First-principles data

r²SCAN+rVV10 predicts that the (100) surface of Ba3GaS4Br [Pnma] (ending in Br over S, from the bulk band edges) has a valence band maximum below the vacuum level of 6.06 eV.

HSE06 hybrid DFT predicts that the (001) surface of Sr$_2$ZnO$_3$ [Pnma, #62] (Sr termination above O, from the bulk band edges) has a valence band maximum below the vacuum level of 4.43 eV.

HSE06 hybrid DFT gives the (10$\bar{1}$1) surface of Ca$_4$PdO$_6$ [R$\bar{3}$c, #167] (O termination above 2 Ca, from the bulk band edges) a valence band maximum below the vacuum level of 4.91 eV.

HSE06 hybrid DFT gives the (11-20) surface of Sc3MoO6 [R-3] (ending in O over 2 Sc, from the bulk band edges) a valence band maximum below the vacuum level of 4.96 eV.

r²SCAN+rVV10 gives the (110) surface of CdZn$_3$Te$_4$ [P$\bar{4}$3m, #215] (Te termination above 2 Zn, from the bulk band edges) a valence band maximum below the vacuum level of 5.45 eV.

r2SCAN meta-GGA predicts that the (2$\bar{1}$$\bar{1}$3) surface of Li$_8$PbO$_6$ (octalithium plumbate) [R$\bar{3}$, #148] (Li termination above Li, Li and 2 O, from the bulk band edges) has a valence band maximum below the vacuum level of 5.03 eV.

r²SCAN+U predicts that the (110) face of double perovskite Ba2CoWO6 (terminated by 2 O over Ba2CoWO2, from the bulk band edges) has a valence band maximum below the vacuum level of 5.90 eV.

r2SCAN meta-GGA gives the (001) surface of ZnH$_2$Se$_2$O$_8$ [P2$_1$/c, #14] (O termination above H, O (out of SeO), Se (out of SeO), O and O, from the bulk band edges) a valence band maximum below the vacuum level of 8.58 eV.